second transition state in the aqueous cleavage of the Mo-N bond of MoO2(OH)-NHMoO2OH (a cluster model of the oxidised surface of a nitride of Mo) by HF with H3O⁺, 3 further explicit waters, etchant at 1 mol/L, its parts already together, a path on which the metal first binds the new group; at this point: Mo-N breaks
functional: ωB97M-V/SMD//B3LYP-D4
WBI of the Mo–N bond to the leaving group: 0.08
intrinsic atomic orbital partial charge on the central molybdenum atom: 1.94 e
IAO atomic charge on the departing N atom: -0.89 e